## monoclinic HfO$_{2}$ in P2$_{1}$/c, #14, La dopant on a Hf site (LaHf), q = -1
r²SCAN results
remark: such values missed their lab check, which had only other elements; the frozen core may make Hf's shifts 10 to 20% too large
initial-state Hf 4f binding-energy shift from the perfect crystal (one atom 3.4 Å from the defect's centre): -0.32 eV
initial-state Hf 4f binding-energy shift from the perfect crystal (mean over 2 atoms 3.5 Å from the defect's centre, the lower in value of 2 sorts there): -0.28 eV
initial-state Hf 4f binding-energy shift from the perfect crystal (mean over 3 atoms 3.5 Å from the defect's centre, the higher in value of 2 sorts there): -0.18 eV
initial-state Hf 4f binding-energy shift from the perfect crystal (one atom 3.6 Å from the defect's centre): -0.19 eV